Computed values

| compound | symmetry | system | theory | result |
|---|---|---|---|---|
| CrB-type NbB | Cmcm | - | isotropic Eliashberg theory in r²SCAN | isotropic Eliashberg Tc (r2SCAN, SOC-corrected where applicable) 0.0 K |
| BaMgO2 | P3_121 | (11-21) slab | r2SCAN | surface formation energy 1.09 J/m^2 |
| Sc2Ge2O7 (scandium pyrogermanate) | P2_1/c | - | r2SCAN | rigidity modulus 65 GPa; Young's modulus E 169 GPa |
| ThHg6 | P4/mmm | - | r2SCAN | calculated VBM–CBM gap 0.00 eV |
| Fe2Al4O9 | P-3c1 | - | r²SCAN+U | rigidity modulus 132 GPa; Young's modulus E 334 GPa |
| YZr4N5 | I4/m | - | r2SCAN | B0 243 GPa |
| Mg2Ge3O8 | C2/m | wavelength: 589 | HSE06 with independent particles | absorption coefficient α at λ = 589 nm from the HSE06 band structure 0 per μm; HSE06 high-frequency dielectric constant in the independent-particle approximation 3.12; HSE06 Abbe number 60.3 |
| LaSbO4 | P21/c | - | r2SCAN | r2SCAN-BTE κl ∥ a at 300 K 3.09 W/(m K); κL along b at 300 K (r2SCAN, phonon BTE) 4.82 W/(m K); κL along c at 300 K (r2SCAN-BTE) 5.23 W/(m K); mean free path above which phonons carry half of the heat at 300 K (Boltzmann transport, r²SCAN) 37.8 nm; isotropic average of the lattice thermal conductivity tensor at 300 K without isotopic disorder (phonon Boltzmann equation, r2SCAN meta-GGA) 4.39 W/(m K); four-phonon scattering rate of heat-carrying phonons normalized to their total rate at 300 K (Boltzmann equation, r2SCAN functional) 8.4 % |
| NaIn2Ga | P4/mmm | (2 1 1) slab | r²SCAN+rVV10 | surface formation energy 0.55 J/m^2 |
| double perovskite Ba2InSbO6 | - | - | r2SCAN | pressure coefficient of the highest zone-center phonon frequency 8.10 cm⁻¹ per GPa; mode Grüneisen parameter of the highest-frequency zone-center phonon 1.61; pressure coefficient of the highest-frequency Raman mode 8.10 cm⁻¹ per GPa; γ_min for Γ-point modes with ω > 50 cm⁻¹ 0.81; bulk modulus B under hydrostatic conditions 149 GPa; maximum zone-center phonon frequency without the nonanalytic correction 750 cm^-1 |
| AcOCl (actinium oxychloride) | P4/nmm | temperature: 300, mass of: O, mass: 32.0 | Boltzmann equation in r²SCAN, with O's mass set to 32 | Tr(κph)/3 at T = 300 K from the phonon Boltzmann equation at the r2SCAN level, with one atomic species assigned a different mass 4.60 W/(m K); maximum directional κL at 300 K from the r2SCAN phonon Boltzmann transport equation with one element's mass modified 5.93 W/(m K); r2SCAN BTE phonon thermal conductivity κph in the direction of poorest heat conduction at 300 K, with one element assigned a different mass 1.94 W/(m K); r2SCAN-BTE phonon thermal conductivity anisotropy factor (highest/lowest direction) at 300 K after changing the atomic mass of one element 3.06; isotopically pure average lattice thermal conductivity at 300 K (r2SCAN, BTE, one element's mass changed) 4.63 W/(m K); average frequency-normalised phonon broadening at 300 K from Boltzmann transport in r2SCAN with a modified mass for one element 1.77 % |
| defect chalcopyrite cadmium indium telluride | - | - | a thermal average over PBEsol's bands (fitted to HSE06's, with spin-orbit coupling) | hole conductivity effective mass (HSE06 bands) 0.570 m_e |
| TiVGaC | P-3m1 | - | r2SCAN | magnetic moment 0.00 Bohr magnetons per atom |
| Mg2ZnSe2S | Cmc2_1 | - | DD-r²SCANH with spin-orbit coupling | calculated VBM–CBM gap 4.29 eV |
| Ag2CuPO4 | P1 | - | HSE06 | cell volume per atom 13.4 Å³/atom |
| PbGeO3 (lead metagermanate) | R-3 | - | an optimally tuned hybrid (PBE-based) | tuned percentage of short-range HF exchange 24.5 %; Wannier function spread (tuning orbital) 0.99 Å² |